r2SCAN predicts that ZnO (space group P63mc) (wurtzite, uniaxial compression along [10-10], all other stress components relaxed) has a true compressive stress (at 0.8% compressive strain) of 0.95 GPa, a true compressive stress (at 2% compressive strain) of 2.30 GPa, a true compressive stress (at 4% compressive strain) of 4.41 GPa, a true compressive stress (at 6% compressive strain) of 6.35 GPa, a true compressive stress (at 8% compressive strain) of 8.09 GPa and a true compressive stress (at 10% compressive strain) of 9.50 GPa.
RPBE gives BAs (space group F-43m) (under uniaxial compression along [100], all other stress components relaxed) a true compressive stress (at 0.8% compressive strain) of 1.89 GPa, a true compressive stress (at 2% compressive strain) of 4.72 GPa, a true compressive stress (at 4% compressive strain) of 9.32 GPa, a true compressive stress (at 6% compressive strain) of 13.8 GPa, a true compressive stress (at 8% compressive strain) of 17.9 GPa and a true compressive stress (at 10% compressive strain) of 21.4 GPa.